- Ag2 In1 Sn4 (space group C2/m): DFT (r2SCAN) mean bond length between the In site and its 8 nearest neighbours 3.024 Å